DFT results

We ran PBE on Hf₃C₂N (100) [C2/m, no. 12] (20.5 Å slab) and found that its density of states within about 0.2 eV of the Fermi level is 0.184 states/eV per atom. We ran PBE on GeSb [Fm3̄m, no. 225] and found that its density of states within about 0.2 eV of the Fermi level is 0.486 states/eV per atom and its mean Fermi velocity is 14.54 10⁵ m/s. When ZnSnCTe [R3m, no. 160] is calculated with PBEsol, the density of states within about 0.2 eV of the Fermi level is 0.123 states/eV per atom. When the (001) surface of MnFeAl2Sn2 [P-4m2] (12.0 Å film) is calculated with PBE, the density of states within about 0.2 eV of the Fermi level is 0.598 states/eV per atom, the spin polarisation near the Fermi level is -54.87 % and the largest spin moment on one atom is 2.270 μB. When B2 SiCo is calculated with PBE, the density of states within about 0.2 eV of the Fermi level is 0.824 states/eV per atom, the mean Fermi velocity is 2.545 10⁵ m/s, the spin polarisation near the Fermi level is -57.49 % and the largest spin moment on one atom is 0.620 μB. When the (100) surface of TaVO4 [Cmmm] (6.6 Å film) is calculated with PBEsol, the density of states within about 0.2 eV of the Fermi level is 0.311 states/eV per atom and the spin polarisation near the Fermi level is 42.40 %. We ran PBEsol on MnP-type PtGe (001) (6.1 Å slab) and found that its density of states within about 0.2 eV of the Fermi level is 0.430 states/eV per atom. When YGa₃ (0001) [P6₃/mmc, no. 194] (6.8 Å slab) is calculated with PBE (remark: doubtful), the density of states within about 0.2 eV of the Fermi level is 0.417 states/eV per atom. When ordered Hf₀.₆Zr₀.₄N (100) [C2/m, no. 12] (18.6 Å slab) is calculated with PBE, the density of states within about 0.2 eV of the Fermi level is 0.330 states/eV per atom. When ordered Hf₀.₅Zr₀.₅ [P6̄m2, no. 187] is calculated with PBE, the density of states within about 0.2 eV of the Fermi level is 0.906 states/eV per atom and the mean Fermi velocity is 3.164 10⁵ m/s. We ran r²SCAN on TiNbAlC (112̄0) [P6₃mc, no. 186] (6.2 Å slab) and found that its density of states within about 0.2 eV of the Fermi level is 0.616 states/eV per atom. When Cu₂NiSn (001) [Cmcm, no. 63] (4.3 Å slab) is calculated with AM05 (remark: doubtful), the density of states within about 0.2 eV of the Fermi level is 0.633 states/eV per atom. We ran PBE on cubic NbC and found that its density of states within about 0.2 eV of the Fermi level is 0.371 states/eV per atom and its mean Fermi velocity is 8.037 10⁵ m/s. We ran PBEsol on CoNiSi₄ [R3̄m, no. 166] (remark: doubtful) and found that its density of states within about 0.2 eV of the Fermi level is 0.190 states/eV per atom. We ran LDA on As [Cmce] and found that its density of states within about 0.2 eV of the Fermi level is 0.093 states/eV per atom. We ran r²SCAN on WMo₂ (101̄0) [P3̄m1, no. 164] (3.8 Å slab) and found that its density of states within about 0.2 eV of the Fermi level is 0.961 states/eV per atom.